{"compound": "tetragonal Co2LiP2", "space_group": "I4/mmm, No. 139", "method": "r2SCAN meta-GGA", "atomic volume [Å³/atom]": 12.2}
{"compound": "orthorhombic Cr2BaH6", "space_group": "Cmmm, No. 65", "method": "r2SCAN meta-GGA", "largest local moment [μB]": 2.53, "saturation magnetic polarisation Js [T]": 0.00, "E(lowest non-FM order) − E(FM) [meV per magnetic atom]": -167}
{"compound": "rhombohedral CrAl3O6", "space_group": "R3, No. 146", "method": "r2SCAN meta-GGA", "largest local moment [μB]": 2.40, "saturation magnetic polarisation Js [T]": 0.00, "E(lowest non-FM order) − E(FM) [meV per magnetic atom]": -2}
{"compound": "tetragonal LaLiO2", "space_group": "I4_1/amd, No. 141", "method": "r2SCAN+rVV10", "E_f [eV atom⁻¹]": -2.92}
{"compound": "cubic Co16Re6Si7", "space_group": "Fm-3m, No. 225", "method": "r2SCAN meta-GGA", "E_f [eV atom⁻¹]": -0.15}
{"compound": "hexagonal Cu3PtSr2", "space_group": "P6/mmm, No. 191", "method": "r2SCAN meta-GGA", "atomic volume [Å³/atom]": 22.1}
{"compound": "rhombohedral InYS2", "space_group": "R-3m, No. 166", "method": "r2SCAN+rVV10", "crystallographic density Dx [g/cm^3]": 4.39, "formation energy with respect to competing phases [meV atom⁻¹]": 65, "cohesive energy of the solid [eV atom⁻¹]": 4.91}
{"compound": "orthorhombic FeMgKTe3", "space_group": "Cmcm, No. 63", "method": "r2SCAN meta-GGA", "atomic volume [Å³/atom]": 31.7}
{"compound": "trigonal Cu7Y3S8", "space_group": "P3m1, No. 156", "method": "DFT (PBE)", "magnetization M [μ_B/atom]": 0.00}
{"compound": "rhombohedral CrMn3AgSe5", "space_group": "R3m, No. 160", "method": "r2SCAN meta-GGA", "magnetization M [μ_B/atom]": 0.00}
{"compound": "LiTiCo2H6", "space_group": "Fm-3m", "method": "r2SCAN meta-GGA", "magnetization M [μ_B/atom]": 0.00}
{"compound": "CoSeO3·H2O", "space_group": "P-1", "method": "r2SCAN+U", "calculated band gap [eV]": 3.80}
{"compound": "Zr5B4Cl", "space_group": "P-3m1", "method": "DFT (PBE)", "atomic volume [Å³/atom]": 15.7}
{"compound": "ZrBBi", "space_group": "P-3m1", "method": "r2SCAN+rVV10", "crystallographic density Dx [g/cm^3]": 8.92, "cohesive energy of the solid [eV atom⁻¹]": 5.60, "DOS at the Fermi level [per eV per atom]": 0.244}
{"compound": "Ag2S", "space_group": "C2/c", "method": "r2SCAN+D4", "E_f [eV atom⁻¹]": -0.07, "lab value": "Ag2S (β, acanthite, P21/c): formation enthalpy -0.11 eV/atom"}
{"compound": "SrBeO2", "space_group": "Cmce", "method": "r2SCAN meta-GGA", "E_f [eV atom⁻¹]": -2.98}